Formula, Case, Method, Remark, "log D_0 (base 10, D_0 in cm²/s) from the Arrhenius relation D = D_0 exp(-E_a/kT), q = +2, 100 to 400 °C"
an O vacancy in amorphous In-Ga-Zn oxide (In:Ga:Zn = 5:1:6), 162-atom sample no. 3, HSE06 (relaxed in HSE06) + transition-state theory with r²SCAN prefactors, a learned potential made the glass; not checked against measurements; corrected for the glass's own relaxation, -2.4
O vacancy in a-InGaZnO4 (quench rate 270 K/ps), "168-atom supercell, sample 6", r²SCAN + transition-state theory, a learned potential made the glass; not checked against measurements, -0.6